First-principles data

compound & symmetry & case & theory & remark & result \\
\hline
silicon carbide & F$\bar{4}$3m & In dopant on the Si sublattice at the C-core Lomer dislocation (pure edge), Burgers vector 1/2⟨110⟩, line along ⟨110⟩, glide plane (001), core structure: 5/7 ring, one defect per 12.3 Å of line & HSE06 on r2SCAN geometries & the same calculation in r2SCAN missed its lab check in Si; the crystal between the cell's cores is strongly sheared & dislocation binding energy for a Fermi level 0.34 eV above the valence band maximum, positive if attractive 2.46 eV; dislocation binding energy for a Fermi level 2.18 eV above the valence band maximum, positive if attractive 2.59 eV \\
silicon & Fd$\bar{3}$m & aluminum on the silicon site at the undissociated 60° dislocation, Burgers vector 1/2⟨110⟩, line along ⟨110⟩, glide plane (111), core structure: glide set, with a 5/7 ring and its core atoms paired along the line, one defect per 15.4 Å of line & r2SCAN meta-GGA & this method missed its lab check & dislocation binding energy for a Fermi level 0.21 eV above the valence band maximum, positive if attractive 0.80 eV; dislocation binding energy for a Fermi level 0.34 eV above the valence band maximum, positive if attractive 0.80 eV \\